Formula & System & Method & Remark & Result \\
\hline
bare amorphous InGaZnO4 & surface Zn atom (bonded to 3 O, and to O of the adsorbate; 1.6 Å below the adsorbate-free surface's top heavy atom) beside reacted HCOOH (split into CHO2 (on In and Zn) and H (on O)), coverage 0.86 per nm² & HSE06 ΔSCF on r2SCAN+rVV10 geometries & its lab check passed, but had no case like this; one small patch, and a learned potential made the glass; its calibration, in a metal, may not carry over; other products may be lower & core-level Zn 2p3/2 binding energy (from the vacuum level of the adsorbate-free surface, calibrated to one measured line) 1027.80 eV \\
hydroxylated wurtzite ZnO(0001) with a bridging OH density of 5.6 × 10¹⁴ cm⁻² & surface Zn atom (bonded to 4 O; 1.2 Å below the adsorbate-free surface's top heavy atom; one of 3 alike) beside reacted AlMe2Cl (split into C2H6Al (on O) and Cl (on Zn)), coverage 0.92 per nm² & r2SCAN ΔSCF on r2SCAN+rVV10 geometries & its lab check passed, but had no case like this; the slab has an unscreened polarization field; the slab's own field lowers the top's lines by roughly 0.2 eV against the substrate's; its calibration, in a metal, may not carry over; other products may be lower & core-level Zn 2p3/2 binding energy (from the vacuum level of the adsorbate-free surface, calibrated to one measured line) 1024.57 eV \\
clean Ir(111) & Zn atom (bonded to 3 Ir of the surface) of the adsorbed product of the step ZnEt* → Zn* + Et* (earlier: ZnEt2 dissociates at its bond to Et), coverage 0.98 per nm² & PBEsol ΔSCF on r2SCAN+rVV10 geometries & its lab check passed, but had no case like this; its calibration, in a metal, may not carry over; the product may have lower forms & core-level Zn 2p3/2 binding energy (from the Fermi level, calibrated to one measured line) 1021.10 eV \\
bare Si(100) slab with p(2×2) dimer buckling & Zn atom (in CH3Zn; bonded to C, and to Si of the surface) of reacted ZnMe2 (split into CH3Zn (on Si) and CH3 (on Si)), coverage 0.85 per nm² & HSE06 ΔSCF on r2SCAN+rVV10 geometries & its lab check passed, but had no case like this; its calibration, in a metal, may not carry over; other products may be lower & core-level Zn 2p3/2 binding energy (from the vacuum level of the adsorbate-free surface, calibrated to one measured line) 1027.38 eV \\
bare Mo(110) & Zn atom (bonded to 2 C, and to 4 Mo of the surface) of intact adsorbed ZnEt2, coverage 0.89 per nm² & RPBE ΔSCF on r2SCAN+rVV10 geometries & its lab check passed, but had no case like this; its calibration, in a metal, may not carry over; at best metastable, as a reacted form is lower & core-level Zn 2p3/2 binding energy (from the Fermi level, calibrated to one measured line) 1021.19 eV \\
hydroxyl-covered (0001) face of alpha-Al$_2$O$_3$ bearing 15.3 bridged OH groups per square nanometre & Zn atom (bonded to 2 C, and to O of the surface) of intact adsorbed ZnMe2, coverage 0.73 per nm² & PBEsol ΔSCF on r2SCAN+rVV10 geometries & its lab check passed, but had no case like this; its calibration, in a metal, may not carry over & core-level Zn 2p3/2 binding energy (from the vacuum level of the adsorbate-free surface, calibrated to one measured line) 1026.17 eV \\
clean W(110) & Zn atom (in C2H5Zn; bonded to C, and to 3 W of the surface) of reacted ZnEt2 (split into C2H5Zn (on W) and C2H5 (on W)), coverage 0.88 per nm² & r2SCAN ΔSCF on r2SCAN+rVV10 geometries & its lab check passed, but had no case like this; its calibration, in a metal, may not carry over; other products may be lower & core-level Zn 2p3/2 binding energy (from the Fermi level, calibrated to one measured line) 1020.95 eV \\
pristine (010) facet of Pnma NiSi (smallest lattice constant b) & Zn atom (in CH3Zn; bonded to C, and to 2 Si and 2 Ni of the surface) of reacted ZnMe2 (split into CH3Zn (on Ni and Si) and CH3 (on Si)), coverage 0.89 per nm² & PBEsol ΔSCF on r2SCAN+rVV10 geometries & its lab check passed, but had no case like this; the thin slab distorts; the surface is metastable, as it has a lower form; its calibration, in a metal, may not carry over; other products may be lower & core-level Zn 2p3/2 binding energy (from the Fermi level, calibrated to one measured line) 1021.29 eV \\